crystal	symmetry	theory	remark	formation enthalpy [eV atom⁻¹]
monoclinic C<sub>18</sub>H<sub>16</sub>Se<sub>2</sub>	P2<sub>1</sub>/c	PBEsol+D3	doubtful: it includes the strain energy of another functional's geometry	0.0